lone Al ad-atom on Ru(0001) by r²SCAN+rVV10 → shortest distance to an Ru atom at the most stable adsorption site 2.46 Å, height above the topmost atom of the clean surface at the most stable adsorption site 1.83 Å, q$_{Bader}$ at the most stable adsorption site 1.17 e, size of the adatom's Hirshfeld spin moment at its lowest-energy binding site 0.00 Bohr magnetons, ΔE$_{hcp}$-fcc -0.137 eV